Computed values

When an In atom (neighbours O at 2.02, 2.10, 2.16, 2.21 and 2.28 Å; nearest metal In at 2.97 Å; 4.62 Å from the defect) at an O vacancy (charge +1; the missing O was bonded to 2 In and 1 Ga; nearest metals Ga at 1.8 Å, In at 2.5 Å, In at 2.6 Å, Ga at 2.9 Å and In at 3.6 Å) in amorphous In-Ga oxide (In:Ga = 3:1) is calculated with r²SCAN (remark: not checked against measurements; a learned potential made the glass; it may ionize in a larger cell; this method's Ga and In couplings were 30 to 70% too small in two measured radicals; the isotropic part lacks core polarization; this form is never the stable one in HSE06), the Fermi contact term for ¹¹⁵In is 89.4 MHz, the ¹¹⁵In hyperfine interaction along the principal axis of weakest coupling is 88.1 MHz, the middle eigenvalue of the In-115 hyperfine matrix (ordered by magnitude) is 88.3 MHz and the principal ¹¹⁵In hyperfine coupling constant of greatest magnitude is 91.7 MHz.
We ran TASK on oxygen vacancy (V_O) in the vicinity of the HfO2/Si(001) interface (5.3 Å into the amorphous HfO2 from interface 1, the upper (001) face of Si against HfO2, at a site bonded to 3 Hf) (remark: one site in one model; one charge is only metastable; the glass itself may hold the carrier; the defect moves or rebonds away from this site; not converged with the cell's size; a lower structure may be missing; the same calculation in HSE06 missed its lab check) and found that its +2/0 CTL with respect to the VBM of Si is 1.95 eV.
We ran ωB97M-V//ωB97X-D3(BJ) on gaseous Cu(acac) (name: (acetylacetonato)copper) and found that its Cu 3d character of the orbital vacated on vertical ionization is 53 %, its O 2p character of the orbital vacated on vertical ionization is 37 %, its C 2p character of the orbital vacated on vertical ionization is 6 % and its rms radius of the orbital vacated by ionization without geometry relaxation is 1.6 angstrom.
We ran CCSD(T)//ωB97X-D3(BJ) on gaseous CrO2Me2 (name: dimethyldioxochromium) (remark: not checked against measurements) and found that its AEA is 2.42 eV.
When the removal of one surface atom as GaF3(g) on rearranged form of amorphous InGaZnO4 with OH, after replacing 5.2 OH per nm² by F (1.16 nm² cell) is calculated with RPBE//r²SCAN+rVV10 (remark: not checked against measurements; an upper bound; one patch of a glass that a learned potential made), the E_removal (easiest site found, any ligands from the surface) is 3.64 eV.
We ran DD-r²SCAN on Sc on Si's site in diamond cubic Si (Fd-3m) (in its lowest form at each charge) and found that its charge-state +1 relaxation volume, Fermi level pinned to the valence band edge is 5.1 Å³, its V_rel (q = +1, EF = CBM) is 2.4 Å³, its gradient of formation energy against tensile biaxial strain, (001) plane, charge +1, p-type limit (EF at VBM) is -40 meV/%, its dE_f/dε for uniaxial stress ∥ [110] (ε > 0 in tension, q = +1, EF = E_VBM, min. over orientations) is -90 meV/% and its max. dE_f/dε over orientations (uniaxial stress ∥ [110], tensile ε > 0, q = +1, EF = E_VBM) is 53 meV/%.
When a nitrogen-for-oxygen substitution in zircon (ZrSiO4) (charge 0, spin 1/2, about Cs symmetry, nucleus: O with 1 Si at 1.63 Å and 2 Zr at 2.13 to 2.27 Å, 3.07 Å from the atom with the most spin, mean of 2 alike) is calculated with PBEsol on HSE06 geometries, the isotropic hyperfine parameter a for ¹⁷O is -1.15 MHz, the axial component of the ¹⁷O hyperfine tensor, (A∥ − A_iso)/2 is -1.97 MHz, the oxygen-17 quadrupole coupling constant (QCC) is -2.39 MHz and the atomic spin population (Voronoi partitioning) is 0.012 electrons.
When the reaction Al(N(CH3)2)(Cp)* → Al(Cp)* + N(CH3)2* on Al-terminated γ-TiAl(110) is calculated with rev-vdW-DF2 (remark: this method puts whole depositions too far uphill), the energy change of the surface reaction, each species adsorbed on its own is 0.28 eV.